Simulation summary

* the gas-phase oxidative addition Rh(hfac)(CO)2 + N2H4 → Rh(hfac)(NH2)2(CO)2, hfac: hexafluoroacetylacetonate: ωB97X-D3(BJ) (remark: spin-contaminated) activation entropy at 298 K and 1 bar (from separated reactants, singlet path) -159.2 J/(mol K), zero-point contribution to the activation enthalpy (from separated reactants, singlet path) -6.7 kJ/mol
* gas-phase reaction Pt(CH3)2(cod) + GeH4 → PtH(GeH3)(CH3)2(cod), cod: 1,5-cyclooctadiene: ωB97X-D3(BJ) activation entropy at 298 K and 1 bar (from separated reactants, singlet path) -167.7 J/(mol K), zero-point contribution to the activation enthalpy (from separated reactants, singlet path) 9.7 kJ/mol
* the gas-phase protolysis Al(CH3CH(CH3)O)(CH3)2 + CH3OH → Al(CH3CH(CH3)O)(CH3O)(CH3) + CH4: ωB97X-D3(BJ) activation entropy at 298 K and 1 bar (from separated reactants, singlet path) -181.2 J/(mol K), zero-point contribution to the activation enthalpy (from separated reactants, singlet path) -3.6 kJ/mol
* gas-phase ligand exchange TiH(CH3)Cp2 + SiH4 → TiH2Cp2 + SiH3CH3: ωB97X-D3(BJ) activation entropy at 298 K and 1 bar (from separated reactants, singlet path) -180.3 J/(mol K), zero-point contribution to the activation enthalpy (from separated reactants, singlet path) 16.6 kJ/mol
* the gas-phase ligand exchange SiBr4 + Al(C2H5)3 → SiBr3CH2CH3 + Al(C2H5)2Br: ωB97X-D3(BJ) activation entropy at 298 K and 1 bar (from separated reactants, singlet path) -200.3 J/(mol K), zero-point contribution to the activation enthalpy (from separated reactants, singlet path) 8.0 kJ/mol
* the gas-phase reaction MoO2(acac)2 + C6H5OH → MoO(OC6H5)(acac)2(OH), second reactant: a molecular model of a phenolic hydroxyl; surface modeled: an oxidised carbon mask, or a resist; acac: acetylacetonate: ωB97X-D3(BJ) activation entropy at 298 K and 1 bar (from separated reactants, singlet path) -201.6 J/(mol K), zero-point contribution to the activation enthalpy (from separated reactants, singlet path) -6.6 kJ/mol
* the gas-phase abstraction Rh(Me-amd)(CO)2 + CH3 → Rh(CH3NC(CH3)NCH2)(CO)2 + CH4, Me-amd: N,N'-dimethylacetamidinate: ωB97X-D3(BJ) activation entropy at 298 K and 1 bar (from separated reactants, doublet path) -136.2 J/(mol K), zero-point contribution to the activation enthalpy (from separated reactants, doublet path) -2.3 kJ/mol
* protonolysis reaction Ta(CH3)2(OH)Cl2(g) + H2O(g) → Ta(CH3)(OH)2Cl2(g) + CH4(g): ωB97X-D3(BJ) activation entropy at 298 K and 1 bar (from separated reactants, singlet path) -161.4 J/(mol K), zero-point contribution to the activation enthalpy (from separated reactants, singlet path) 0.2 kJ/mol
* ligand-exchange pathway from ZrCl4 + GeH4 to ZrHCl3 + GeH3Cl in the gas phase: ωB97X-D3(BJ) activation entropy at 298 K and 1 bar (from separated reactants, singlet path) -138.2 J/(mol K), zero-point contribution to the activation enthalpy (from separated reactants, singlet path) 6.1 kJ/mol
* vapor-phase conversion of WF6 and GeH3 into WF5 and GeH3F by an abstraction mechanism: ωB97X-D3(BJ) activation entropy at 298 K and 1 bar (from separated reactants, doublet path) -108.9 J/(mol K), zero-point contribution to the activation enthalpy (from separated reactants, doublet path) 0.6 kJ/mol
* vapor-phase conversion of W(CO)5 into WHF(CO)5 via HF oxidative addition: ωB97X-D3(BJ) activation entropy at 298 K and 1 bar (from separated reactants, singlet path) -127.1 J/(mol K), zero-point contribution to the activation enthalpy (from separated reactants, singlet path) -5.6 kJ/mol
* the gas-phase protolysis SnCl4 + CH3CH2OH → Sn(CH3CH2O)Cl3 + HCl: ωB97X-D3(BJ) activation entropy at 298 K and 1 bar (from separated reactants, singlet path) -161.0 J/(mol K), zero-point contribution to the activation enthalpy (from separated reactants, singlet path) -8.5 kJ/mol